With hybrid DFT (HSE06), we obtain for Ac3SnSe3 (C2, no. 5) a calculated least direct gap of 0.66 eV.
With DFT (r2SCAN), we obtain for NaCrF3 (Pnma) a magnetic moment of 0.00 μB per atom.
With DFT (r2SCAN), we obtain for YCoSi (P4/nmm, no. 129) a volume of 17.3 Å³ per atom.
With hybrid DFT (HSE06), we obtain for MgH2 (Fm-3m) a calculated band gap of 0.00 eV.
Calculations on NaC2O2 (Immm, no. 71) with hybrid DFT (HSE06) yield a volume of 13.0 Å³ per atom.
Calculations on RbKFe2O4 (F-43m) with DFT (r2SCAN) yield a calculated band gap of 2.44 eV.
Calculations on Co2NbO6 (P42/mnm) (double counting: following, kelvin: 600) with PBEsol+DMFT at 600 K, paramagnetic yield a paramagnet's gap by DMFT of 0.0 eV, a mass enhancement by DMFT of 1.8, an electronic heat capacity coefficient γ by DMFT, per formula unit of 34.3 mJ/(mol K²), a paramagnet's largest lasting local moment along one axis by DMFT of 0.5 μB and a largest instantaneous local moment along one axis by DMFT of 1.35 μB.
With DFT (r2SCAN), we obtain for Nb2MoAu2 (I4/mmm, no. 139) a density of 13.09 g/cm³, an energy above competing phases of -37 meV/atom, a cohesive energy of 5.25 eV/atom and a states at Fermi level of 0.53 per eV per atom.
Calculations on CaRh4P2 (Cmmm, no. 65) with r²SCAN+rVV10 yield a volume of 15.0 Å³ per atom.
Calculations on EuMg(CO3)2 (R-3, no. 148) with DFT (r2SCAN) yield a formation energy of -2.29 eV per atom.
With DFT (PBE), we obtain for scheelite LuNbO4 (I41/a, no. 88) a calculated least direct gap of 3.80 eV.
With DFT (r2SCAN), we obtain for CeNp3O8 (Cmmm) a magnetic moment of 0.75 μB per atom.